First-principles data

compound & symmetry & case & functional & remark & result & expt. \\
\hline
trigonal Y$_{3}$CuGa$_{2}$Al$_{3}$ & P31m & neutral Al-site vacancy (V$_\text{Al}$), 27-site supercell, all Δμ = 0 relative to the elemental phases & PET-OMat-S (machine-learned potential) & - & formation enthalpy 1.83 eV & - \\
CuB2SnO6 & P-1 & sulfur-for-oxygen substitution (site 1 of 3), 1 in 18 & HSE06 hybrid DFT & doubtful & calculated maximum gap around the Fermi energy 2.555 eV & - \\
monoclinic ordered SnS$_{1.75}$Te$_{0.25}$ & Pm & neutral Sn-on-S antisite defect (Sn$_\text{S}$) (site 4 of 7), 24-site supercell, all Δμ = 0 relative to the elemental phases & HSE06+D3(BJ) & doubtful: it includes the strain energy of another functional's geometry & formation enthalpy 1.91 eV & - \\
monoclinic Cd$_{2}$Hg$_{4}$ZnTe$_{7}$ & Cm & - & DFT-LDA & - & calculated ε(lowest unoccupied) − ε(highest occupied) 0.000 eV & - \\
orthorhombic MgCdSSe(110) surface & Pmn2$_{1}$ & 10.8 Å thick film & HSE06 hybrid DFT & - & specific surface energy 0.39 J/m² & - \\
orthorhombic VSe$_{2}$ & Cmcm & - & rVV10 & - & unit-cell edge length a 3.378 Å; lattice parameter b 5.851 Å; lattice constant c 12.80 Å; mass density 5.484 g cm⁻³; mean nearest-neighbour distance 2.526 Å; average nearest-neighbor distance around V (CN = 6) 2.526 Å & - \\
trigonal FeAl$_{6}$Ge$_{2}$ & P31m & Pb substituting for Ge (Pb$_\text{Ge}$), 1-in-12 replacement & HSE06 hybrid DFT & doubtful: the cells may differ in a second way, such as a distortion that only some of them made, so their differences needn't come from the stated change & DOS near E$_{F}$ (about ±0.4 eV) 0.192 states/eV per atom & - \\
Nb8FeS9 & P1 & middle pair & r2SCAN meta-GGA & - & minimum distance between the two iron atoms 3.895 Å & - \\
triclinic Nb$_{2}$O$_{5}$ & P-1 & Al substituting for Nb (Al$_\text{Nb}$), 1-in-8 replacement & r2SCAN meta-GGA & - & calculated maximum gap around the Fermi energy 1.546 eV; calculated ε(lowest unoccupied) − ε(highest occupied) 0.306 eV & undoped Nb2O5 (orthorhombic, Pbam): band gap 3.5 eV \\
RhCo2Pt & I-4m2 & - & SevenNet-0 (machine-learned potential) & without LO-TO splitting & ω$_{max}$(Γ) 205 cm^-1 & - \\
hexagonal VAu$_{3}$(10-10) surface & P6$_{3}$/mmc & 9.9 Å thick film & DFT-LDA & not the ground state & net magnetic moment μ 0.61 μB/atom & - \\
TiNbMnRu & - & thin (110)-oriented layer, about 9 Å thick, with rhenium in place of the outermost manganese & rev-vdW-DF2 & - & DOS near E$_{F}$ (about ±0.2 eV) 0.809 states/eV per atom & - \\
Pb2HgO2Cl2 & C2/m & (010) surface, 5.8 Å film & r2SCAN meta-GGA & - & E$_{vac}$ − E$_{CBM}$ 3.14 eV & - \\
monoclinic Mn$_{2}$Ag$_{2}$AlS$_{6}$ & C2/m & - & DFT-LDA & - & DOS near E$_{F}$ (about ±0.4 eV) 0.388 states/eV per atom; near-E$_{F}$ spin polarization -89.57 %; highest spin magnetic moment among all atomic sites 2.343 Bohr magnetons & - \\
hexagonal Ti$_{4}$C$_{2}$PSe(11-20) surface & P-6m2 & 8.0 Å thick film & HSE06 hybrid DFT & - & work function 4.13 eV & - \\
tetragonal Ba$_{2}$MgAg$_{7}$ & P-4m2 & Au substituting for Mg (Au$_\text{Mg}$), 1-in-4 replacement & DFT-LDA & - & DOS near E$_{F}$ (about ±0.4 eV) 0.365 states/eV per atom & - \\